Calculated properties

NiPRh in P4/nmm, no. 129, Al replacing Ni, 1 out of 8 by AM05 => density of states within about 0.4 eV of the Fermi energy 0.343 states/eV per atom
Rh3W in P63/mmc, no. 194, Ga replacing W, 8.33% Ga substitution by r²SCAN+SOC => density of states within about 0.4 eV of the Fermi energy 0.670 states/eV per atom
Cu3Mg2Pd3 in Pmmm, no. 47 by DFT (PBEsol) => density of states within about 0.4 eV of the Fermi energy 0.255 states/eV per atom
Ag2Al3Sc in P6/mmm, no. 191 by DFT-LDA => density of states within about 0.4 eV of the Fermi energy 0.340 states/eV per atom
Ba2O6RhZr in Fm-3m, no. 225, Nb replacing Zr, 1 out of 4 by DFT (PBEsol) => density of states within about 0.4 eV of the Fermi energy 0.423 states/eV per atom, spin polarization near the Fermi level -17.17 %, total spin moment m_s of the cell 2.078 μ_B, largest local magnetic moment (spin contribution) 0.281 μ_B
FeIrPdRh in P4mm, no. 99, neutral Ir on the Rh site, 32 atoms per supercell by SCAN => density of states within about 0.4 eV of the Fermi energy 0.933 states/eV per atom, spin polarization near the Fermi level -1.74 %, total spin moment m_s of the cell 0.131 μ_B, largest local magnetic moment (spin contribution) 3.237 μ_B
Al4As4Ga3N3 in Imm2, no. 44 by DFT-LDA => density of states within about 0.4 eV of the Fermi energy 0.133 states/eV per atom
ordered RhGa0.25Al0.75 in P4/mmm, no. 123 by DFT-LDA => density of states within about 0.4 eV of the Fermi energy 0.380 states/eV per atom
Fe7Si2Y3 in C2/m, no. 12 by HISS => density of states within about 0.4 eV of the Fermi energy 0.313 states/eV per atom, spin polarization near the Fermi level -11.85 %, largest local magnetic moment (spin contribution) 3.039 μ_B
Ti4AuN3 in P63/mmc, B substituting for N (site 2 of 2), 16.7% B by HSE06 hybrid DFT => density of states within about 0.4 eV of the Fermi energy 0.340 states/eV per atom
In2Mg2SrZn2 in R-3m, no. 166, neutral Zn vacancy, 49 atoms per supercell by HSE12s => density of states within about 0.4 eV of the Fermi energy 0.284 states/eV per atom
Ta5MoIr6 in Pm by r2SCAN meta-GGA => density of states within about 0.4 eV of the Fermi energy 0.661 states/eV per atom, E_mix (ref. MoIr and TaIr, both Pmma) -9.891 meV atom⁻¹